Crystal & Symmetry & Theory & Result \\
\hline
rhombohedral Hf$_{2}$Cu$_{2}$Zn$_{15}$ & R$\bar{3}$m & r²SCAN & mean Bader atomic volume of hafnium 16.6 Å3; mean Bader atomic volume of copper 14.2 Å3; mean Bader atomic volume of zinc 14.0 Å3 \\
tetragonal Rb$_{3}$Mn$_{2}$F$_{7}$ & I4/mmm & r2SCAN+U & mean Bader atomic volume of rubidium 24.6 Å3; mean Bader atomic volume of manganese 9.7 Å3; mean Bader atomic volume of fluorine 15.2 Å3 \\
ScMgSn4 & I4/mcm & r²SCAN & mean Bader atomic volume of scandium 13.2 Å3; mean Bader atomic volume of magnesium 6.4 Å3; mean Bader atomic volume of tin 32.9 Å3 \\
Cu2Au4Al3 & C2/c & r²SCAN & mean Bader atomic volume of copper 13.0 Å3; mean Bader atomic volume of gold 23.4 Å3; mean Bader atomic volume of aluminum 6.9 Å3 \\
orthorhombic La$_{3}$NiSn$_{2}$ & Pnma & r²SCAN & mean Bader atomic volume of lanthanum 26.7 Å3; mean Bader atomic volume of nickel 21.6 Å3; mean Bader atomic volume of tin 39.0 Å3 \\
cubic SrScAl$_{4}$ & F$\bar{4}$3m & r²SCAN & mean Bader atomic volume of strontium 18.0 Å3; mean Bader atomic volume of scandium 14.3 Å3; mean Bader atomic volume of aluminum 22.8 Å3 \\
monoclinic K$_{3}$Ca$_{2}$RuO$_{6}$ & C2/m & r²SCAN & mean Bader atomic volume of potassium 17.8 Å3; mean Bader atomic volume of calcium 11.7 Å3; mean Bader atomic volume of ruthenium 10.4 Å3; mean Bader atomic volume of oxygen 14.7 Å3 \\
monoclinic Sn$_{3}$O(PO$_{4}$)$_{3}$ & P2$_{1}$/m & r²SCAN & mean Bader atomic volume of tin 12.5 Å3; mean Bader atomic volume of phosphorus 2.9 Å3; mean Bader atomic volume of oxygen 16.5 Å3 \\
zinc-blende MnS & - & r²SCAN & mean Bader atomic volume of manganese 13.8 Å3; mean Bader atomic volume of sulfur 28.7 Å3 \\
Sb7O6F9 & Aem2 & r2SCAN+rVV10 & mean Bader atomic volume of antimony 19.7 Å3; mean Bader atomic volume of oxygen 15.2 Å3; mean Bader atomic volume of fluorine 14.3 Å3 \\
triclinic C$_{14}$H$_{18}$N$_{4}$O$_{2}$ & P$\bar{1}$ & r2SCAN+rVV10 & mean Bader atomic volume of carbon 10.2 Å3; mean Bader atomic volume of hydrogen 5.1 Å3; mean Bader atomic volume of oxygen 19.5 Å3; mean Bader atomic volume of nitrogen 13.0 Å3 \\
rhombohedral Zr$_{4}$As$_{3}$P & R$\bar{3}$m & r²SCAN & mean Bader atomic volume of zirconium 14.2 Å3; mean Bader atomic volume of arsenic 26.1 Å3; mean Bader atomic volume of phosphorus 23.7 Å3 \\
cubic La$_{2}$Rh$_{3}$Bi$_{2}$ & I2$_{1}$3 & r²SCAN & mean Bader atomic volume of lanthanum 22.6 Å3; mean Bader atomic volume of rhodium 21.5 Å3; mean Bader atomic volume of bismuth 31.6 Å3 \\
orthorhombic Zr$_{2}$Co$_{3}$ & Immm & r²SCAN & mean Bader atomic volume of zirconium 14.6 Å3; mean Bader atomic volume of cobalt 15.9 Å3 \\
tetragonal Ba$_{2}$RhAuN & P4/mmm & r2SCAN+rVV10 & mean Bader atomic volume of barium 25.4 Å3; mean Bader atomic volume of rhodium 24.9 Å3; mean Bader atomic volume of gold 33.8 Å3; mean Bader atomic volume of nitrogen 12.8 Å3 \\
rhombohedral PdAu$_{2}$In$_{2}$ & R$\bar{3}$m & r²SCAN & mean Bader atomic volume of palladium 18.2 Å3; mean Bader atomic volume of gold 20.5 Å3; mean Bader atomic volume of indium 16.4 Å3 \\
MnPd6As & P4/mmm & r²SCAN & mean Bader atomic volume of manganese 10.9 Å3; mean Bader atomic volume of palladium 15.6 Å3; mean Bader atomic volume of arsenic 15.1 Å3 \\
monoclinic K$_{2}$Y$_{2}$TeS$_{6}$ & C2/m & r2SCAN+rVV10 & mean Bader atomic volume of potassium 21.8 Å3; mean Bader atomic volume of yttrium 14.5 Å3; mean Bader atomic volume of tellurium 19.4 Å3; mean Bader atomic volume of sulfur 33.5 Å3 \\
tetragonal ZrIr$_{3}$Al$_{2}$ & P4/mmm & r²SCAN & mean Bader atomic volume of zirconium 12.4 Å3; mean Bader atomic volume of iridium 22.6 Å3; mean Bader atomic volume of aluminum 4.3 Å3 \\
monoclinic BaMgZn & P2$_{1}$/c & r²SCAN & mean Bader atomic volume of barium 32.8 Å3; mean Bader atomic volume of magnesium 19.3 Å3; mean Bader atomic volume of zinc 42.2 Å3 \\
tetragonal SrRhSi & P4/nmm & r2SCAN+rVV10 & mean Bader atomic volume of strontium 25.6 Å3; mean Bader atomic volume of rhodium 20.0 Å3; mean Bader atomic volume of silicon 27.2 Å3 \\
monoclinic PuS$_{3}$ & P2$_{1}$/m & r2SCAN+rVV10 & mean Bader atomic volume of plutonium 18.0 Å3; mean Bader atomic volume of sulfur 25.3 Å3 \\
monoclinic Sr$_{5}$Pd$_{4}$ & C2/m & r²SCAN & mean Bader atomic volume of strontium 23.6 Å3; mean Bader atomic volume of palladium 38.3 Å3 \\
monoclinic Sr$_{13}$Al$_{14}$ & C2/m & r²SCAN & mean Bader atomic volume of strontium 22.9 Å3; mean Bader atomic volume of aluminum 36.4 Å3 \\
tetragonal Co$_{2}$ZnGa & P4/mmm & r²SCAN & mean Bader atomic volume of cobalt 12.0 Å3; mean Bader atomic volume of zinc 11.4 Å3; mean Bader atomic volume of gallium 11.6 Å3 \\
tetragonal AlTi$_{2}$O$_{4}$ & I$\bar{4}$ & r2SCAN+U & mean Bader atomic volume of aluminum 3.7 Å3; mean Bader atomic volume of titanium 8.7 Å3; mean Bader atomic volume of oxygen 13.2 Å3 \\
orthorhombic NaAs & P2$_{1}$2$_{1}$2$_{1}$ & r²SCAN & mean Bader atomic volume of sodium 10.4 Å3; mean Bader atomic volume of arsenic 37.8 Å3 \\
rhombohedral MgCN$_{2}$ & R$\bar{3}$m & r²SCAN & mean Bader atomic volume of magnesium 5.0 Å3; mean Bader atomic volume of carbon 6.0 Å3; mean Bader atomic volume of nitrogen 16.2 Å3 \\
Zr8Fe2Pd & C2/m & r²SCAN & mean Bader atomic volume of zirconium 18.5 Å3; mean Bader atomic volume of iron 22.4 Å3; mean Bader atomic volume of palladium 28.0 Å3 \\
tetragonal YAg$_{2}$Ge$_{2}$ & I4/mmm & r²SCAN & mean Bader atomic volume of yttrium 16.9 Å3; mean Bader atomic volume of silver 19.4 Å3; mean Bader atomic volume of germanium 21.2 Å3 \\
monoclinic Ti$_{4}$Ta$_{3}$Nb$_{4}$ & C2/m & r²SCAN & mean Bader atomic volume of titanium 12.7 Å3; mean Bader atomic volume of tantalum 21.3 Å3; mean Bader atomic volume of niobium 20.0 Å3 \\
orthorhombic CoRh$_{2}$TeO$_{8}$ & Cmmm & r2SCAN+U & mean Bader atomic volume of cobalt 8.2 Å3; mean Bader atomic volume of rhodium 11.0 Å3; mean Bader atomic volume of tellurium 8.9 Å3; mean Bader atomic volume of oxygen 11.2 Å3 \\